Ga_Si near the interface of an a-SiO2 layer on a-InGaZnO4 (model #2), 2.8 Å deep in the a-SiO2 layer measured from interface 1, bonded to 4 O
functional: HISS
remark: one site in one model; shallow levels aren't counted; a charge that is stable in HSE06 wasn't tried in r2SCAN
thermodynamically stable charge state with EF at the valence band maximum of amorphous InGaZnO4: 1 e
stable charge state with the Fermi level at the conduction band minimum of a-InGaZnO4: -1 e